Calculated properties

Ta2VMn3 [P63/mmc] | DFT-r2SCAN | average QTAIM atomic volume of Ta 16.5 Å³ | average QTAIM atomic volume of V 11.4 Å³ | average QTAIM atomic volume of Mn 13.7 Å³
C$_{12}$H$_{12}$BrP [C2/m, monoclinic] | r2SCAN+rVV10 | average QTAIM atomic volume of C 11.8 Å³ | average QTAIM atomic volume of H 6.9 Å³ | average QTAIM atomic volume of P 7.5 Å³ | average QTAIM atomic volume of Br 41.6 Å³
La2Rh2Sb [Immm] | DFT-r2SCAN | average QTAIM atomic volume of La 21.7 Å³ | average QTAIM atomic volume of Rh 22.7 Å³ | average QTAIM atomic volume of Sb 27.6 Å³
Bi$_2$K$_3$LaS$_6$ [C2/m, monoclinic] | r2SCAN+rVV10 | average QTAIM atomic volume of K 21.0 Å³ | average QTAIM atomic volume of La 21.3 Å³ | average QTAIM atomic volume of Bi 22.3 Å³ | average QTAIM atomic volume of S 33.3 Å³
Cr2PdPt5 [Pbam] | DFT-r2SCAN | average QTAIM atomic volume of Cr 9.7 Å³ | average QTAIM atomic volume of Pd 14.8 Å³ | average QTAIM atomic volume of Pt 17.0 Å³
EuPd2Cu3 [P6/mmm] | DFT-r2SCAN | average QTAIM atomic volume of Eu 18.6 Å³ | average QTAIM atomic volume of Pd 17.9 Å³ | average QTAIM atomic volume of Cu 14.6 Å³
AgPtSc$_2$ [P4/mmm, tetragonal] | DFT-r2SCAN | average QTAIM atomic volume of Sc 11.0 Å³ | average QTAIM atomic volume of Pt 27.1 Å³ | average QTAIM atomic volume of Ag 26.0 Å³
CaFe2P2 [I4/mmm] | DFT-r2SCAN | average QTAIM atomic volume of Ca 13.4 Å³ | average QTAIM atomic volume of Fe 11.6 Å³ | average QTAIM atomic volume of P 21.7 Å³